Computed values

Task: estimate the r2SCAN+rVV10 result for initially bare Au(111), after adsorbing 3.4 O per nm² (0.87 nm² cell) (remark: a rebuilt layer, which a real surface needn't reach; from a provisional projection).
Answer: initial mean ICOHP of intact Au–Au backbonds, surface Au later bonded to 1 added O -0.68 eV and mean ICOHP of the intact Au–Au back bonds after modification, for surface Au bonded to 1 added O -0.62 eV